ordered InGaSe<sub>2.5</sub>Te<sub>0.5</sub> in Cm, nanosheet, 2L; HISS (remark: doubtful); ionisation energy 6.5 eV
ScNi<sub>4</sub>Cu in F-43m, neutral Sc<sub>Cu</sub> defect, 24 atoms/cell; PBEsol; density of states within about 0.4 eV of the Fermi energy 0.842 states/eV per atom
Mg<sub>2</sub>YAg (110) in F-43m, 9.9 Å thick film; PBEsol; calculated E<sub>gap</sub> 0.0 eV
Zr<sub>6</sub>ZnSb<sub>2</sub> (10-10) in P-62m, 19.8 Å thick film; HSE06; workfunction 3.6 eV
Au2Zn3 in P-3m1, (10-10) surface, 11.1 Å film; HSE06; density of states within about 0.2 eV of the Fermi energy 0.253 states/eV per atom
CaAl<sub>4</sub> (100) in I4/mmm, 4.3 Å thick film; HSE06; calculated E<sub>gap</sub> 0.0 eV
TaCuAl<sub>2</sub> in P4/mmm, neutral Al<sub>Cu</sub> defect, 32-atom host supercell, chemical potentials taken from the elemental phases; HSE06 (remark: doubtful: it includes the strain energy of another functional's geometry); E<sub>form</sub> 0.2 eV
HfZrCN in P4mm, neutral N<sub>C</sub> defect (next to 4 Hf and 2 Zr), 48 atoms/cell; r2SCAN+rVV10; density of states within about 0.4 eV of the Fermi energy 0.227 states/eV per atom
ZrAu2Ga in Fm-3m, (110) surface, 7.0 Å film; r2SCAN (remark: doubtful); density of states within about 0.2 eV of the Fermi energy 0.635 states/eV per atom
2H-TaSe2 in P63/mmc; r2SCAN+rVV10; density of states within about 0.4 eV of the Fermi energy 0.629 states/eV per atom
W<sub>3</sub>Se<sub>2</sub>Te<sub>4</sub> in P-6m2, neutral V<sub>W</sub> defect (next to 6 Se), 36-atom host supercell, chemical potentials taken from the elemental phases; MACE-MPA-0 (machine-learned potential) (remark: doubtful: it includes the strain energy of another functional's geometry); E<sub>form</sub> 2.4 eV
RuO2 in P42/mnm, (100) surface, 4.5 Å film; LDA; calculated E<sub>gap</sub> 0.0 eV [measured: bulk RuO2 (rutile, P42/mnm): band gap 0 eV (metallic, no gap)]